Relaxed structures from a DFT study of a Ga dangling bond (backed by three N) near the interface of SiO2 on GaN(1-100)

They can include metastable forms and reference structures, such as a clean host or a free molecule. Learned potentials proposed many of the starting structures, and made any amorphous part.

A reaction's end (Ga80H5N80O71Si35, net moment 1 μB), relaxed in r2SCAN:
271
Lattice="12.7344 0 0 0 10.3688 0 -0.7418 0.9081 25.2844" pbc="T T T"
N 10.907 4.713 0.417
Ga 10.939 2.744 0.601
N 4.582 4.843 0.633
Ga 10.942 7.96 0.621
Ga 1.394 8.058 0.6
N 10.858 9.911 0.632
N 1.46 10.045 0.599
Ga 1.411 2.803 0.69
N 7.725 4.567 0.705
N 1.404 4.758 0.67
Ga 4.594 2.88 0.804
Ga 7.731 8.029 0.842
Ga 4.549 8.083 0.788
N 4.633 10.032 0.807
Ga 7.723 2.625 0.877
N 7.722 9.958 0.946
Ga 12.524 0.25 1.498
Ga 9.348 5.333 1.544
Ga 12.491 5.438 1.471
N 12.528 2.198 1.593
Ga 2.975 5.488 1.595
N 9.352 7.289 1.601
N 12.548 7.389 1.58
Ga 9.361 0.221 1.712
Ga 2.995 0.29 1.682
N 2.982 2.239 1.691
N 9.413 2.16 1.694
Ga 6.178 5.39 1.662
N 6.144 7.34 1.688
N 2.927 7.431 1.663
Ga 6.16 0.282 1.819
N 6.107 2.213 1.839
N 12.512 4.793 3.349
Ga 12.519 2.829 3.423
N 2.977 4.814 3.434
N 9.355 4.771 3.418
Ga 12.537 8.014 3.418
N 12.533 9.975 3.375
Ga 9.371 2.816 3.499
Ga 2.971 2.856 3.506
N 6.158 4.797 3.504
Ga 2.945 8.031 3.495
Ga 6.152 7.999 3.531
Ga 9.364 7.971 3.461
N 9.364 9.927 3.519
N 2.971 9.985 3.493
Ga 6.154 2.848 3.608
N 6.149 9.946 3.6
Ga 1.358 5.433 4.339
Ga 10.952 5.417 4.344
Ga 7.775 0.221 4.442
Ga 10.969 0.225 4.378
Ga 1.359 0.253 4.368
N 1.363 2.208 4.386
N 7.783 2.181 4.44
N 10.961 2.182 4.404
Ga 4.55 5.441 4.404
Ga 7.776 5.419 4.39
N 1.36 7.383 4.408
N 4.539 7.386 4.424
N 7.769 7.365 4.41
N 10.963 7.367 4.381
Ga 4.545 0.249 4.452
N 4.54 2.202 4.462
Ga 1.367 2.836 6.221
Ga 10.942 2.828 6.231
N 1.368 4.792 6.191
N 4.562 4.794 6.241
N 7.767 4.782 6.23
N 10.941 4.784 6.197
Ga 1.374 8.019 6.246
Ga 10.96 8.008 6.228
N 1.372 9.973 6.21
N 10.956 9.961 6.221
Ga 4.556 2.84 6.275
Ga 7.773 2.827 6.264
Ga 4.548 8.018 6.266
Ga 7.763 8.008 6.253
N 4.549 9.967 6.271
N 7.763 9.959 6.269
N 2.954 2.194 7.149
Ga 2.954 5.432 7.138
Ga 6.17 5.425 7.149
Ga 12.521 5.425 7.144
N 6.169 2.193 7.162
N 9.361 2.189 7.181
N 12.521 2.19 7.153
Ga 9.362 5.418 7.151
N -0.196 7.377 7.199
N 2.955 7.383 7.2
N 6.153 7.375 7.162
N 9.37 7.37 7.151
Ga -0.202 10.604 7.155
Ga 2.951 10.608 7.16
Ga 6.155 10.605 7.157
Ga 9.367 10.602 7.153
Ga -0.223 2.832 8.979
Ga 2.963 2.834 8.969
Ga 6.171 2.837 8.99
Ga 9.346 2.83 9.019
N -0.218 4.789 8.987
N 2.957 4.791 8.971
N 6.175 4.79 8.99
N 9.357 4.78 8.994
Ga 6.147 8.013 9.002
Ga 9.374 8.013 8.983
N -0.202 9.961 8.988
N 2.958 9.967 8.989
N 6.149 9.962 8.981
N 9.357 9.968 8.987
Ga -0.178 8.014 9.053
Ga 2.958 8.022 9.056
N 1.37 2.173 9.859
N 4.57 2.181 9.864
N 10.936 2.196 9.941
Ga 4.562 5.436 9.873
Ga 7.773 5.402 9.934
Ga 10.933 5.409 9.948
Ga 1.371 5.451 9.906
N 7.768 7.355 9.857
N 10.956 7.363 9.948
Ga 1.381 10.577 9.935
Ga 4.554 10.589 9.905
Ga 7.741 10.62 9.872
Ga 10.949 10.605 9.908
N 7.745 2.207 9.952
N 4.553 7.386 9.977
N 1.402 7.395 10.077
Ga 1.377 2.864 11.636
Ga 7.776 8.029 11.643
Ga 4.556 2.84 11.663
N 1.361 4.827 11.716
N 4.565 4.798 11.677
N 10.95 9.949 11.724
N 4.534 9.954 11.726
N 7.724 9.975 11.672
Ga 7.716 2.83 11.814
Ga 10.943 2.844 11.778
N 7.79 4.772 11.797
N 10.91 4.791 11.801
Ga 4.577 8.02 11.843
Ga 10.96 8 11.77
N 1.387 9.928 11.759
Ga 1.412 8.008 12.013
N 2.952 2.221 12.517
N -0.162 2.141 12.614
N 9.34 2.143 12.644
Ga 2.985 5.407 12.65
N 6.253 7.33 12.609
N 9.324 7.417 12.649
Ga 9.328 10.579 12.593
N 6.093 2.135 12.723
Ga 6.15 5.373 12.652
Ga -0.201 10.541 12.694
Ga 6.136 10.541 12.665
Ga 2.962 10.61 12.718
Ga -0.212 5.364 12.751
Ga 9.347 5.436 12.81
N -0.242 7.317 12.907
N 3.102 7.361 13.105
H 9.369 2.417 13.629
Si 0.037 2.756 14.246
Si 2.896 2.858 14.16
O 2.887 4.445 14.153
O 5.994 4.405 14.184
O 6.096 9.533 14.191
O 9.164 9.772 14.191
H 2.886 10.278 14.195
Si 5.759 2.832 14.329
O -0.186 4.338 14.256
Si 6.375 7.961 14.256
Si 9.22 8.176 14.257
O -0.223 9.61 14.272
Si 12.153 8.069 14.514
O 9.487 5.032 14.587
O 1.51 2.294 14.783
O 4.274 2.348 14.82
O 5.212 7.072 14.947
Si 3.632 7.47 14.884
O 7.832 7.593 14.891
O 10.608 7.75 14.945
O 11.652 1.922 15.06
O 6.671 2.146 15.438
O 3.676 8.908 15.676
O 2.854 6.435 15.847
O 0.17 7.37 15.754
Si 9.377 4.713 16.16
O 7.916 4.132 16.497
Si 11.379 2.293 16.606
O 10.406 3.551 16.614
Si 7.276 2.706 16.823
O 8.246 1.479 17.152
O 9.614 5.884 17.248
O 0.053 2.701 17.273
Si 3.902 9.159 17.279
O 10.779 1.036 17.42
Si 0.104 7.585 17.373
Si 2.793 6.409 17.479
O 0.407 9.165 17.559
O 2.805 10.29 17.663
O 1.252 6.587 17.938
O 3.646 7.703 17.963
O 5.304 9.629 17.97
O 6.308 2.982 18.072
Si 9.363 1.085 18.207
O 3.423 5.089 18.161
O 11.489 7.294 18.192
Si 1.442 9.976 18.483
Si 10.125 6.544 18.627
Si 0.442 2.49 18.826
O 9.039 10.033 18.822
O 0.821 0.949 19.088
O 1.656 3.45 19.142
O 8.947 7.517 19.147
O 9.411 2.252 19.331
O 4.168 2.811 19.399
Si 3.114 4.023 19.353
Si 5.755 2.567 19.523
Si 5.638 9.858 19.567
O 1.83 8.966 19.661
O 6.072 1.021 19.813
O 11.953 2.926 19.764
O 10.443 5.603 19.934
Si 8.56 8.904 19.853
O 6.937 8.98 20.036
Si 10.595 2.391 20.434
O 4.3 9.589 20.469
O 6.406 3.408 20.754
O 3.143 4.691 20.815
Si 2.92 8.781 20.82
O 3.359 7.249 20.923
O 10.876 0.906 20.967
O 8.174 5.33 21.167
O 9.415 9.092 21.235
Si 9.776 5.081 21.326
O 5.507 5.81 21.263
O 10.1 3.5 21.493
Si 3.904 5.891 21.538
Si 6.714 4.766 21.568
O 12.063 8.987 21.772
Si 10.711 9.906 21.811
O 2.069 9.17 22.126
H 5.661 8.464 22.203
O 10.344 5.77 22.713
Si 0.59 9.307 22.781
O 3.516 5.799 23.118
O 0.308 10.893 23.101
O 6.75 4.647 23.199
O 10.555 10.412 23.332
O 8.292 0.917 23.733
H 6.457 8.79 23.686
O 2.604 0.894 23.847
O 5.341 11.081 23.782
O 8.273 6.641 23.98
Si 9.887 6.476 24.107
O 0.574 8.446 24.146
O 5.67 6.829 24.163
Si 9.8 1.1 24.264
Si 1.08 1.306 24.257
Si 6.928 5.833 24.275
O 6.992 9.284 24.323
O 10.249 2.639 24.365
O 0.774 2.869 24.368
Si 4.061 6.627 24.38
O 10.47 7.929 24.358
Si 6.846 0.947 24.478
Si 4.015 1.339 24.465
O 3.989 2.936 24.522
O 3.515 8.116 24.503
O 6.756 2.567 24.696
H 0.694 6.003 24.987

A reaction's end (Ga80H5N80O71Si35, net moment 1 μB), relaxed in r2SCAN:
271
Lattice="12.7344 0 0 0 10.3688 0 -0.7418 0.9081 25.2844" pbc="T T T"
N 10.9 4.723 0.388
Ga 10.924 2.75 0.594
N 4.585 4.864 0.613
Ga 10.958 7.958 0.638
Ga 1.395 8.061 0.6
N 10.859 9.912 0.629
N 1.476 10.048 0.58
Ga 1.411 2.81 0.674
N 7.71 4.596 0.687
N 1.404 4.762 0.654
Ga 4.594 2.904 0.814
Ga 4.54 8.093 0.79
N 4.633 10.044 0.797
Ga 7.755 8.091 0.869
N 7.71 10.01 0.876
Ga 7.747 2.699 1.004
Ga 12.538 0.255 1.498
Ga 9.349 5.357 1.541
Ga 12.493 5.431 1.473
N 12.523 2.203 1.566
Ga 2.967 5.491 1.596
N 9.349 7.321 1.594
N 2.931 7.435 1.649
N 12.552 7.386 1.568
Ga 9.376 0.237 1.73
Ga 2.99 0.3 1.687
N 2.986 2.25 1.676
N 9.431 2.171 1.737
Ga 6.174 5.423 1.661
N 6.164 7.38 1.654
Ga 6.14 0.286 1.838
N 6.111 2.216 1.841
N 12.511 4.792 3.339
Ga 12.52 2.83 3.418
N 2.977 4.818 3.424
N 9.353 4.785 3.406
Ga 12.538 8.016 3.42
N 12.535 9.978 3.362
Ga 9.387 2.832 3.541
Ga 2.969 2.862 3.506
N 6.157 4.81 3.488
Ga 2.945 8.035 3.495
Ga 6.154 8.006 3.539
Ga 9.366 7.978 3.483
N 9.357 9.932 3.515
N 2.974 9.989 3.485
Ga 6.151 2.859 3.625
N 6.155 9.952 3.597
Ga 1.357 5.434 4.342
Ga 10.955 5.421 4.348
Ga 10.974 0.229 4.385
Ga 1.359 0.255 4.372
N 1.363 2.209 4.376
N 7.782 2.192 4.445
N 10.975 2.184 4.413
Ga 4.547 5.445 4.406
Ga 7.775 5.425 4.395
N 1.362 7.386 4.399
N 4.542 7.391 4.413
N 7.767 7.371 4.409
N 10.966 7.372 4.379
Ga 7.776 0.234 4.457
Ga 4.542 0.253 4.46
N 4.538 2.206 4.457
Ga 1.366 2.838 6.221
Ga 10.948 2.832 6.245
N 1.367 4.793 6.188
N 4.561 4.797 6.237
N 7.766 4.787 6.229
N 10.941 4.787 6.196
Ga 1.374 8.02 6.248
Ga 10.962 8.01 6.237
N 1.372 9.975 6.207
N 10.955 9.963 6.22
Ga 4.554 2.844 6.28
Ga 7.772 2.833 6.278
Ga 4.547 8.02 6.27
Ga 7.762 8.012 6.263
N 4.549 9.969 6.269
N 7.763 9.962 6.272
N 2.952 2.195 7.146
Ga 2.952 5.434 7.141
N -0.209 2.191 7.159
N 6.166 2.196 7.163
N 9.362 2.192 7.183
Ga 6.167 5.428 7.154
Ga 9.362 5.421 7.156
Ga 12.522 5.427 7.15
N -0.194 7.379 7.2
N 2.955 7.385 7.198
N 6.151 7.378 7.164
N 9.369 7.373 7.153
Ga -0.202 10.605 7.16
Ga 2.949 10.61 7.164
Ga 6.153 10.608 7.165
Ga 9.368 10.606 7.16
Ga -0.222 2.834 8.987
Ga 2.959 2.836 8.969
Ga 6.168 2.839 8.995
Ga 9.346 2.833 9.025
N -0.219 4.791 8.992
N 2.954 4.793 8.973
N 6.171 4.792 8.992
N 9.356 4.783 8.997
Ga 6.144 8.015 9.008
Ga 9.373 8.015 8.989
N -0.204 9.963 8.992
N 2.956 9.968 8.992
N 6.146 9.964 8.985
N 9.355 9.97 8.99
Ga -0.177 8.015 9.059
Ga 2.956 8.023 9.06
N 1.371 2.174 9.865
N 4.565 2.182 9.863
N 10.935 2.198 9.947
Ga 4.558 5.44 9.876
Ga 7.77 5.405 9.935
Ga 1.37 5.454 9.912
N 7.766 7.357 9.862
Ga 1.38 10.579 9.94
Ga 4.55 10.591 9.909
Ga 7.74 10.622 9.877
Ga 10.947 10.607 9.912
N 7.743 2.209 9.952
Ga 10.931 5.411 9.954
N 4.551 7.389 9.983
N 10.955 7.365 9.953
N 1.402 7.398 10.084
Ga 1.377 2.868 11.641
Ga 7.773 8.031 11.647
Ga 4.549 2.845 11.658
N 1.36 4.831 11.724
N 4.561 4.802 11.681
N 4.53 9.957 11.731
N 7.722 9.976 11.677
N 10.948 9.952 11.729
Ga 7.714 2.833 11.811
Ga 10.941 2.847 11.783
N 7.787 4.775 11.798
N 10.906 4.795 11.81
Ga 4.572 8.022 11.849
Ga 10.957 8.003 11.774
N 1.385 9.932 11.766
Ga 1.412 8.011 12.018
N 2.951 2.226 12.526
N -0.163 2.146 12.621
N 9.336 2.147 12.648
N 6.25 7.332 12.617
Ga 9.325 10.582 12.597
N 6.086 2.139 12.71
Ga 2.983 5.412 12.657
Ga 6.147 5.376 12.652
N 9.321 7.419 12.657
Ga -0.204 10.545 12.697
Ga 6.133 10.543 12.666
Ga 2.96 10.613 12.723
Ga -0.214 5.369 12.755
Ga 9.34 5.438 12.811
N -0.244 7.322 12.916
N 3.103 7.367 13.123
H 9.36 2.424 13.632
Si 0.039 2.763 14.249
Si 2.9 2.863 14.168
O 5.997 4.407 14.187
O 2.891 4.45 14.164
O 6.093 9.538 14.196
O 9.167 9.775 14.198
H 2.886 10.284 14.201
Si 5.762 2.833 14.311
O -0.19 4.344 14.265
Si 6.373 7.965 14.262
Si 9.219 8.179 14.262
O -0.233 9.619 14.28
Si 12.148 8.076 14.517
O 9.447 5.024 14.592
O 1.511 2.303 14.792
O 4.282 2.355 14.828
Si 3.634 7.475 14.893
O 7.83 7.601 14.902
O 5.214 7.08 14.964
O 10.605 7.748 14.954
O 11.647 1.933 15.063
O 6.706 2.131 15.387
O 3.68 8.914 15.694
O 0.169 7.388 15.764
O 2.852 6.447 15.865
Si 9.345 4.713 16.164
O 7.895 4.119 16.535
Si 11.37 2.313 16.602
O 10.383 3.559 16.622
Si 7.267 2.673 16.793
O 8.244 1.454 17.135
O 9.582 5.896 17.244
O 0.041 2.741 17.264
Si 3.893 9.169 17.293
O 10.785 1.055 17.432
Si 0.093 7.602 17.378
Si 2.779 6.426 17.493
O 0.391 9.183 17.579
O 2.798 10.307 17.668
O 6.244 2.893 18.007
O 1.238 6.605 17.954
O 3.623 7.72 17.988
O 5.287 9.631 18.011
Si 9.359 1.083 18.197
O 3.41 5.106 18.18
O 11.471 7.304 18.188
Si 1.43 10.01 18.483
Si 10.11 6.547 18.616
Si 0.418 2.527 18.816
O 9.047 10.03 18.824
O 0.813 0.991 19.074
O 1.608 3.507 19.163
O 8.94 7.518 19.167
O 9.376 2.246 19.329
O 4.107 2.769 19.337
Si 3.093 4.016 19.343
Si 5.697 2.545 19.471
Si 5.62 9.847 19.607
O 11.917 2.95 19.747
O 1.811 9.028 19.686
O 6.022 1.021 19.861
O 10.427 5.592 19.914
Si 8.553 8.911 19.854
O 6.938 8.992 20.07
Si 10.569 2.4 20.417
O 4.311 9.531 20.533
O 6.345 3.463 20.649
O 3.19 4.63 20.828
Si 2.898 8.762 20.825
O 10.879 0.912 20.939
O 3.26 7.205 20.867
O 8.155 5.337 21.154
O 5.487 5.885 21.217
Si 9.759 5.083 21.308
O 9.393 9.111 21.254
O 10.069 3.498 21.486
Si 6.668 4.798 21.489
Si 3.881 5.893 21.508
O 12.051 8.989 21.771
Si 10.713 9.921 21.79
O 2.065 9.123 22.154
O 10.355 5.784 22.68
Si 0.581 9.288 22.785
O 6.642 4.607 23.111
O 3.484 5.821 23.091
O 0.328 10.878 23.1
O 10.539 10.449 23.303
H 7.748 8.946 23.668
O 2.642 0.935 23.814
O 8.23 11.094 23.801
O 5.439 11.177 23.847
O 8.243 6.521 23.893
H 6.368 8.133 23.893
Si 9.864 6.458 24.08
O 5.664 6.776 24.08
O 0.53 8.426 24.15
Si 1.102 1.308 24.243
Si 6.9 5.726 24.235
O 6.938 8.891 24.197
Si 9.772 1.076 24.279
O 10.112 2.637 24.35
O 0.783 2.869 24.349
O 10.312 7.968 24.321
Si 4.041 6.629 24.357
Si 6.873 1.229 24.523
Si 4.033 1.362 24.481
O 4.079 2.957 24.536
O 3.577 8.146 24.476
O 7.01 2.79 24.695
H 0.69 6.015 24.974

A reaction's end (Ga80H5N80O71Si35, net moment 1 μB), relaxed in r2SCAN:
271
Lattice="12.7344 0 0 0 10.3688 0 -0.7418 0.9081 25.2844" pbc="T T T"
N 10.912 4.722 0.417
Ga 10.922 2.754 0.604
Ga 10.954 7.954 0.634
Ga 1.423 8.061 0.596
Ga 4.616 8.064 0.64
N 10.858 9.912 0.636
N 1.474 10.056 0.59
Ga 1.416 2.819 0.701
N 7.716 4.628 0.71
N 1.407 4.771 0.678
N 4.561 4.81 0.679
Ga 7.753 8.062 0.778
N 4.63 10.052 0.791
Ga 4.59 2.884 0.862
N 7.71 10.021 0.88
Ga 7.747 2.731 1.001
Ga 12.536 0.257 1.493
Ga 9.345 5.376 1.537
Ga 12.494 5.442 1.473
N 12.522 2.205 1.582
Ga 2.977 5.518 1.601
N 9.36 7.33 1.617
N 12.563 7.395 1.575
N 2.97 7.462 1.642
Ga 9.363 0.239 1.723
Ga 2.997 0.283 1.686
N 2.976 2.232 1.707
N 9.43 2.177 1.746
Ga 6.17 5.428 1.652
N 6.173 7.367 1.676
Ga 6.146 0.273 1.829
N 6.125 2.207 1.856
Ga 12.519 2.838 3.421
N 2.973 4.826 3.44
N 9.356 4.792 3.417
N 12.512 4.801 3.35
Ga 12.544 8.022 3.415
N 12.535 9.985 3.369
Ga 9.387 2.84 3.538
Ga 2.967 2.869 3.516
N 6.158 4.81 3.5
Ga 2.962 8.04 3.475
Ga 6.154 8.003 3.517
Ga 9.364 7.982 3.469
N 9.358 9.94 3.519
N 2.975 9.994 3.497
Ga 6.155 2.862 3.627
N 6.155 9.953 3.602
Ga 1.358 5.445 4.342
Ga 10.954 5.432 4.346
Ga 7.775 0.236 4.45
Ga 10.972 0.235 4.379
Ga 1.362 0.261 4.368
N 1.359 2.217 4.388
N 10.974 2.191 4.42
Ga 7.774 5.434 4.39
Ga 4.551 5.452 4.404
N 1.37 7.396 4.399
N 4.546 7.396 4.422
N 7.769 7.378 4.414
N 10.969 7.382 4.384
Ga 4.546 0.257 4.455
N 4.541 2.212 4.466
N 7.786 2.196 4.454
Ga 1.365 2.846 6.223
Ga 10.948 2.84 6.244
N 1.366 4.802 6.193
N 4.562 4.804 6.242
N 7.767 4.795 6.232
N 10.941 4.796 6.199
Ga 1.378 8.028 6.24
Ga 10.963 8.018 6.231
N 1.372 9.983 6.209
N 10.956 9.972 6.22
Ga 7.773 2.841 6.276
Ga 4.555 2.851 6.28
Ga 4.55 8.027 6.263
Ga 7.762 8.019 6.254
N 4.551 9.976 6.272
N 7.764 9.97 6.273
N 2.952 2.203 7.148
Ga 2.954 5.442 7.138
Ga 12.521 5.436 7.148
N -0.21 2.199 7.161
N 6.167 2.203 7.166
N 9.363 2.2 7.186
Ga 6.169 5.436 7.151
Ga 9.361 5.43 7.153
N -0.192 7.388 7.198
N 2.956 7.394 7.198
N 6.153 7.386 7.164
N 9.371 7.381 7.152
Ga -0.201 10.613 7.157
Ga 2.951 10.617 7.16
Ga 6.155 10.615 7.161
Ga 9.368 10.613 7.156
Ga -0.223 2.841 8.985
Ga 2.96 2.843 8.969
Ga 6.168 2.847 8.994
Ga 9.346 2.84 9.024
N -0.22 4.798 8.99
N 2.954 4.801 8.971
N 6.173 4.799 8.992
N 9.355 4.79 8.996
Ga 6.145 8.022 9.004
Ga 9.373 8.022 8.985
N -0.203 9.97 8.989
N 2.956 9.976 8.989
N 6.148 9.972 8.983
N 9.356 9.977 8.988
Ga -0.177 8.022 9.054
Ga 2.957 8.031 9.055
N 1.371 2.181 9.861
N 4.566 2.19 9.862
N 10.935 2.204 9.943
Ga 4.559 5.446 9.874
Ga 7.771 5.412 9.935
Ga 1.37 5.46 9.909
N 7.767 7.364 9.858
N 10.955 7.372 9.948
Ga 1.38 10.585 9.937
Ga 4.551 10.599 9.906
Ga 7.74 10.629 9.874
Ga 10.948 10.613 9.911
N 7.743 2.216 9.952
Ga 10.931 5.418 9.951
N 4.551 7.396 9.977
N 1.402 7.404 10.077
Ga 1.376 2.872 11.637
Ga 7.774 8.037 11.644
Ga 4.549 2.849 11.66
N 1.359 4.835 11.718
N 4.56 4.807 11.677
N 4.531 9.962 11.725
N 7.723 9.982 11.674
N 10.948 9.955 11.726
Ga 7.713 2.838 11.813
Ga 10.94 2.851 11.78
N 7.786 4.78 11.796
N 10.906 4.799 11.803
Ga 4.574 8.028 11.842
Ga 10.957 8.006 11.771
N 1.385 9.935 11.761
Ga 1.411 8.015 12.014
N 2.949 2.227 12.519
N -0.163 2.148 12.61
N 9.336 2.151 12.645
N 6.25 7.338 12.609
Ga 9.326 10.587 12.596
N 6.086 2.144 12.713
Ga 2.982 5.416 12.653
Ga 6.146 5.382 12.652
N 9.321 7.422 12.651
Ga -0.203 10.547 12.697
Ga 6.133 10.55 12.664
Ga 2.961 10.616 12.72
Ga -0.215 5.369 12.753
Ga 9.341 5.44 12.813
N -0.244 7.323 12.906
N 3.099 7.373 13.105
H 9.364 2.427 13.629
Si 0.03 2.758 14.243
Si 2.891 2.863 14.162
O 2.879 4.449 14.153
O 5.989 4.412 14.183
O 6.091 9.542 14.189
O 9.164 9.778 14.193
H 2.891 10.279 14.196
Si 5.755 2.838 14.318
O -0.197 4.34 14.257
Si 6.371 7.97 14.256
Si 9.218 8.182 14.258
O -0.224 9.613 14.273
Si 12.15 8.072 14.514
O 9.458 5.019 14.588
O 1.503 2.299 14.782
O 4.272 2.357 14.82
O 5.208 7.083 14.947
Si 3.628 7.483 14.885
O 7.828 7.602 14.892
O 10.605 7.751 14.945
O 11.636 1.914 15.036
O 6.681 2.139 15.406
O 0.167 7.366 15.749
O 3.672 8.912 15.696
O 2.845 6.441 15.833
Si 9.357 4.695 16.161
O 7.901 4.112 16.517
Si 11.351 2.262 16.585
O 10.39 3.53 16.602
Si 7.253 2.682 16.811
O 8.209 1.447 17.15
O 9.599 5.87 17.243
O 0.025 2.644 17.259
Si 3.892 9.142 17.304
O 10.742 1 17.384
Si 0.1 7.562 17.37
Si 2.784 6.388 17.463
O 0.412 9.136 17.577
O 2.798 10.274 17.698
O 1.242 6.551 17.926
O 6.251 2.937 18.035
O 3.628 7.678 17.972
O 5.292 9.601 18.004
O 3.42 5.056 18.114
Si 9.34 1.071 18.195
O 11.479 7.276 18.18
Si 1.435 9.947 18.513
Si 10.112 6.535 18.618
Si 0.425 2.454 18.811
O 9.019 10.035 18.844
O 0.787 0.913 19.108
O 1.658 3.4 19.07
O 8.941 7.517 19.14
O 9.41 2.263 19.292
Si 3.094 4.007 19.317
O 4.16 2.812 19.433
Si 5.746 2.55 19.511
Si 5.625 9.838 19.601
O 1.831 8.939 19.691
O 6.057 1.007 19.825
O 11.951 2.924 19.757
O 10.428 5.595 19.924
Si 8.541 8.893 19.859
O 6.926 8.963 20.065
Si 10.579 2.404 20.41
O 4.298 9.572 20.514
O 6.443 3.402 20.706
O 3.046 4.715 20.756
O 10.842 0.914 20.945
Si 2.912 8.781 20.866
O 3.326 7.255 21.037
O 8.158 5.35 21.166
O 5.443 5.769 21.187
O 9.398 9.086 21.244
Si 9.76 5.088 21.321
O 10.073 3.501 21.475
Si 6.685 4.775 21.524
Si 3.853 5.846 21.539
O 12.054 9.021 21.759
Si 10.694 9.918 21.789
O 2.052 9.226 22.15
O 10.377 5.774 22.691
Si 0.566 9.34 22.784
O 6.654 4.648 23.141
O 3.461 5.64 23.109
O 0.303 10.928 23.11
O 10.521 10.433 23.308
O 5.446 0.892 23.824
O 2.637 0.962 23.823
H 7.601 9.287 23.759
O 8.225 11.125 23.794
O 8.273 6.487 23.918
Si 9.874 6.453 24.089
O 0.497 8.477 24.143
Si 6.87 5.813 24.243
O 5.554 6.719 24.155
Si 9.772 1.076 24.281
Si 1.097 1.333 24.255
O 10.374 7.942 24.344
O 6.968 8.754 24.259
O 10.133 2.634 24.364
O 0.784 2.894 24.373
Si 3.97 6.499 24.37
Si 6.877 1.26 24.535
Si 4.032 1.393 24.485
O 3.294 7.932 24.497
H 5.271 9.181 24.496
O 4.065 2.985 24.561
O 7.038 2.818 24.704
H 0.698 6.011 24.993
